DFT results

We ran r2SCAN on La$_8$Au$_2$In [C2/m, monoclinic] and found that its calculated fundamental gap including spin–orbit effects is 0.00 eV.
When Ca$_3$Te$_2$ [R$\bar{3}$m, rhombohedral] is calculated with r²SCAN+rVV10, the calculated fundamental gap including spin–orbit effects is 0.00 eV.
We ran r²SCAN+rVV10 on CrSn$_3$Se$_6$ [R3, rhombohedral] and found that its calculated fundamental gap including spin–orbit effects is 0.00 eV.
When La$_2$ScPt$_2$ [P4/mbm, tetragonal] is calculated with r2SCAN, the calculated fundamental gap including spin–orbit effects is 0.00 eV.
When FeIr$_3$Al$_4$ [P4/mmm, tetragonal] is calculated with r2SCAN, the calculated fundamental gap including spin–orbit effects is 0.00 eV.
We ran r2SCAN on CeTaN$_2$S [P4mm, tetragonal] and found that its calculated fundamental gap including spin–orbit effects is 0.00 eV.
We ran r2SCAN on HoAu$_3$Al$_7$ [R$\bar{3}$c, rhombohedral] (remark: 4f levels left out) and found that its calculated fundamental gap including spin–orbit effects is 0.00 eV.
We ran HSE06 on Ba$_4$PbSeBr$_2$ [P2/m, monoclinic] and found that its calculated fundamental gap including spin–orbit effects is 0.00 eV.
When CaPt$_7$Bi$_2$P$_2$ [I4/mmm, tetragonal] is calculated with r2SCAN, the calculated fundamental gap including spin–orbit effects is 0.00 eV.
When PdTeI [P4$_2$/mmc, tetragonal] is calculated with HSE06, the calculated fundamental gap including spin–orbit effects is 0.00 eV.
We ran r2SCAN on La$_2$PtGa [P2$_1$/m, monoclinic] and found that its calculated fundamental gap including spin–orbit effects is 0.00 eV.
We ran r2SCAN on Ca$_3$Ir$_2$Zn$_3$ [Cmcm, orthorhombic] and found that its calculated fundamental gap including spin–orbit effects is 0.00 eV.
When Ta$_2$P$_3$Se$_8$ [Pbam, orthorhombic] is calculated with HSE06, the calculated fundamental gap including spin–orbit effects is 0.00 eV.
When Hf$_2$TiPt [P4/mmm, tetragonal] is calculated with r2SCAN, the calculated fundamental gap including spin–orbit effects is 0.00 eV.
When Ti6SiTe2 [P-62m] is calculated with r2SCAN, the calculated fundamental gap including spin–orbit effects is 0.00 eV.
When PdAuO$_2$ [P6$_3$/mmc, hexagonal] is calculated with r2SCAN, the calculated fundamental gap including spin–orbit effects is 0.00 eV.
We ran HSE06 on Ba$_5$PbI$_4$ [I4/m, tetragonal] and found that its calculated fundamental gap including spin–orbit effects is 0.00 eV.
We ran r2SCAN on Nb$_2$Au$_2$Al [Cmmm, orthorhombic] and found that its calculated fundamental gap including spin–orbit effects is 0.00 eV.
We ran r²SCAN+rVV10 on Y$_3$ScSb$_4$ [Cmmm, orthorhombic] and found that its calculated fundamental gap including spin–orbit effects is 0.00 eV.
We ran r2SCAN on TaCoIr [P63/mmc] and found that its calculated fundamental gap including spin–orbit effects is 0.00 eV.
We ran r²SCAN+rVV10 on Bi$_2$SbTe$_3$ [P$\bar{3}$m1, trigonal] and found that its calculated fundamental gap including spin–orbit effects is 0.00 eV.
When Y$_2$Au$_6$Zn [P$\bar{3}$m1, trigonal] is calculated with r2SCAN, the calculated fundamental gap including spin–orbit effects is 0.00 eV.
We ran HSE06 on BaAu$_2$SbAs [P2$_1$/m, monoclinic] and found that its calculated fundamental gap including spin–orbit effects is 0.00 eV.
We ran r2SCAN on Ba$_2$Au$_4$ZnGa$_3$ [P$\bar{4}$m2, tetragonal] and found that its calculated fundamental gap including spin–orbit effects is 0.00 eV.
When HfSb2 [P4/nmm] is calculated with r2SCAN, the calculated fundamental gap including spin–orbit effects is 0.00 eV.
When La6Fe13Sn [I4/mcm] is calculated with r2SCAN, the calculated fundamental gap including spin–orbit effects is 0.00 eV.
We ran r2SCAN on MgHfIrZn [F$\bar{4}$3m, cubic] and found that its calculated fundamental gap including spin–orbit effects is 0.00 eV.
We ran r2SCAN on MgIrPtGa [F$\bar{4}$3m, cubic] and found that its calculated fundamental gap including spin–orbit effects is 0.00 eV.
When RhPt$_4$Cu$_5$ [P$\bar{1}$, triclinic] is calculated with r2SCAN, the calculated fundamental gap including spin–orbit effects is 0.00 eV.
We ran r²SCAN+rVV10 on NaAcCu$_2$Sb$_2$ [P$\bar{3}$m1, trigonal] and found that its calculated fundamental gap including spin–orbit effects is 0.00 eV.
When BaMg$_3$Au [Pm$\bar{3}$m, cubic] is calculated with r2SCAN, the calculated fundamental gap including spin–orbit effects is 0.00 eV.
When Ba$_2$Pd$_4$BiSb$_3$ [P$\bar{4}$m2, tetragonal] is calculated with HSE06, the calculated fundamental gap including spin–orbit effects is 0.00 eV.